the hexagonal YZr2B6(20-21) surface (P6/mmm) was studied in r2SCAN, where its E_surf equals 2.84 J m-2.
Within r2SCAN, the monoclinic PtPHSe(100) surface (Pc) is found to have an E_surf of 0.09 J m-2.
Within r2SCAN, the monoclinic strontium chromate(100) surface (spin-paired calculation) is found to have an E_surf of 0.38 J m-2.
the AlTi4N3 MAX phase(20-21) surface was studied in r2SCAN, where its E_surf equals 2.36 J m-2.
Within r²SCAN+rVV10, the (10-10) surface of Sb2As (P-3m1) is found to have an E_surf of 0.35 J m-2.
Within r2SCAN, the cubic Bi4Pt4O13(111) surface (F-43m) is found to have an E_surf of 0.89 J m-2.
the cubic Bi3Rh3O11(111) surface (Pn-3) was studied in r2SCAN, where its E_surf equals 1.29 J m-2.
Within r2SCAN, the (130) surface of TcOsGa2AlGe (C2) (remark: may be polar) is found to have an E_surf of 1.81 J m-2.
Within r²SCAN+rVV10, the (221) surface of Cs2(NO3)Cl (Pnma) (remark: perhaps lowered by a distortion) is found to have an E_surf of 0.25 J m-2.
Within r²SCAN+rVV10, the spinel MgRh2O4(331) surface (Fd-3m) is found to have an E_surf of 2.27 J m-2.
The (331) surface of ScRh2In (Fm-3m) was studied in r2SCAN, where its E_surf equals 1.83 J m-2.
Within r²SCAN+rVV10, the (21-31) facet of rhombohedral (Se6)(Te3Se3) (R3) is found to have an E_surf of 0.26 J m-2.
the orthorhombic InGa2AlBi2Sb2(010) surface (Pmm2) was studied in r2SCAN, where its E_surf equals 0.45 J m-2.
The (211) surface of Mg2GeO4 (Fd-3m) was studied in r2SCAN, where its E_surf equals 1.90 J m-2.
Within r2SCAN, the (010) surface of Li2Ti3Pd2AgIn3 (Imm2) is found to have an E_surf of 1.34 J m-2.
the monoclinic calcium gallate(10-1) surface was studied in r2SCAN, where its E_surf equals 1.19 J m-2.
Within r2SCAN, the tetragonal TaW2Si5(001) surface (P4/mmm) is found to have an E_surf of 1.50 J m-2.
Within r2SCAN, the trigonal YGeAsO6(10-11) surface (P312) is found to have an E_surf of 1.19 J m-2.
the hexagonal Tl2TiSi3O9(10-10) surface (P63/m) was studied in r2SCAN, where its E_surf equals 0.91 J m-2.
Within PBEsol, the cubic CuBe(210) surface (Pm-3m) is found to have an E_surf of 2.26 J m-2.
Within r2SCAN, the monoclinic Cs4Hg3ZnGa4Te12(111) surface (C2/c) is found to have an E_surf of 0.26 J m-2.
the hexagonal Sc3Hf2TaB12(11-22) surface (P6/mmm) was studied in r2SCAN, where its E_surf equals 2.90 J m-2.
The (10-17) surface of W3N2 (R-3m) was studied in r2SCAN, where its E_surf equals 2.84 J m-2.
the tetragonal Mn2TiO6(100) surface (P42/mnm) was studied in r2SCAN, where its E_surf equals 1.30 J m-2.